Computed values

HSE06-D3(BJ)//r2SCAN+rVV10 gives the etch step (*O)3Si(OH) + HF(g) → (*O)2SiF(OH) + *OH (HF breaking the Si-O back bond, with a neighbouring group of the surface as the proton's relay) on amorphous SiO2 with 4.1 OH per nm² (at a site where one Si atom starts bonded to O at 1.60, O at 1.63, O at 1.64, O at 1.64 Å, 1.45 nm² cell) (remark: not checked against measurements; one patch of a glass that a learned potential made; one site of one small amorphous model; the surface is metastable, as it has a lower form) an adsorption energy of the unreacted molecule (negative = exothermic) of -0.56 eV. r2SCAN+rVV10 predicts that the reaction N-H* + AlMe3 → N-AlMe2* + CH4 (first ligand exchange) on (NH2 + H)/Si(100)-(2×1) at one pair per dimer with all NH2 along the same edge of the row (1.18 nm² cell) (remark: not checked against measurements) has an energy of adsorption of the unreacted species (exothermic taken as negative) of -1.39 eV, a ΔE_rxn (separated reactants → separated products) of -1.28 eV, a net energy change from isolated reactants to isolated products at the most favorable site examined of -2.15 eV, a relative energy of the adsorbed product state before desorption (separated reactants = 0) of -1.49 eV and an energy change on desorption of the product molecule (adsorbed → gas) of 0.21 eV.